Calculated properties

Ca2Ir2Ge [Immm] by r²SCAN => theoretical density 8.75 g/cm³, E_compound − E_competing phases 73 meV/atom, E_coh per atom 5.10 eV/atom, DOS(EF) 0.53 per eV per atom
LiBeAlO3 [P63mc] by r²SCAN => theoretical density 3.29 g/cm³, E_coh per atom 5.86 eV/atom
Pr2Rh3Ge [R-3m] by r²SCAN => theoretical density 9.79 g/cm³, E_compound − E_competing phases 4 meV/atom, DOS(EF) 0.52 per eV per atom
Tl2Cu2SiSe4 [Ibam] by r2SCAN+rVV10 => theoretical density 7.01 g/cm³, E_compound − E_competing phases 7 meV/atom, E_coh per atom 3.59 eV/atom
LaPtGe [Pnma], without spin polarization by r²SCAN => theoretical density 10.32 g/cm³, E_coh per atom 5.64 eV/atom, DOS(EF) 0.756 per eV per atom
ordered CuBr0.25Cl0.75 [P-43m] by r2SCAN+rVV10 => theoretical density 4.65 g/cm³, E_compound − E_competing phases 56 meV/atom, E_coh per atom 3.25 eV/atom
ErNi2As2 [I4/mmm] by r²SCAN => theoretical density 9.25 g/cm³, E_compound − E_competing phases 78 meV/atom, DOS(EF) 0.31 per eV per atom
TiF4 [I4/mmm] by r²SCAN => theoretical density 3.38 g/cm³, E_coh per atom 5.19 eV/atom; vs experiment: TiF4 (Pnma): density 2.798 g/cm³ (293.7 K), cohesive energy 5.06 eV per atom (heats of formation)
tetragonal perovskite lead titanium oxide by rev-vdW-DF2 => theoretical density 7.75 g/cm³, E_compound − E_competing phases -42 meV/atom; vs experiment: density 7.82 g/cm³ (macedonite, tetragonal, natural mineral)
BeAl2S4 [Fd-3m] by r²SCAN => theoretical density 2.76 g/cm³, E_compound − E_competing phases 22 meV/atom, E_coh per atom 4.48 eV/atom
Th2Sn [I4/mcm] by PBE => theoretical density 10.34 g/cm³, E_compound − E_competing phases 5 meV/atom, E_coh per atom 5.69 eV/atom, DOS(EF) 0.78 per eV per atom
Y2CuO2I3 [P2_1/m] by r2SCAN+rVV10 => theoretical density 5.48 g/cm³, E_compound − E_competing phases 29 meV/atom, E_coh per atom 5.16 eV/atom
Sc2O2Te [P-3m1] by r²SCAN => theoretical density 5.22 g/cm³, E_compound − E_competing phases 111 meV/atom, E_coh per atom 6.14 eV/atom, DOS(EF) 0.05 per eV per atom
Be4GaSbTe4 [Imm2] by r2SCAN+rVV10 => theoretical density 5.19 g/cm³, E_compound − E_competing phases 44 meV/atom, E_coh per atom 3.50 eV/atom
calcium zirconium trioxide [R-3] by r2SCAN+rVV10 => theoretical density 4.40 g/cm³, E_compound − E_competing phases 25 meV/atom, E_coh per atom 6.97 eV/atom; vs experiment: CaZrO3 (perovskite type, Pnma): density 4.621 g/cm³ (X-ray cell volume)
Ca2Th3 [P-3m1] by r2SCAN+rVV10 => theoretical density 7.43 g/cm³, E_coh per atom 4.58 eV/atom, DOS(EF) 1.423 per eV per atom